Calculated properties

r²SCAN+rVV10 gives the reaction HfCp2Me2 → HfC11H13* + CH3* (HfCp2Me2 = bis(cyclopentadienyl)dimethylhafnium) at a full inhibitor layer of acetic acid (bound by AcOH → C2H3O2* + ½ H2; 6.7 per nm²), less one molecule per cell, on clean (111) surface of copper (1.48 nm² supercell) (remark: an unconfirmed saddle; the inhibitors move aside, over an unknown barrier) a reacting Hf-C distance at the transition state of 2.65 angstrom, a reacting Hf-Cu distance at the transition state of 3.94 angstrom and a reacting C-Cu distance at the transition state of 2.21 angstrom.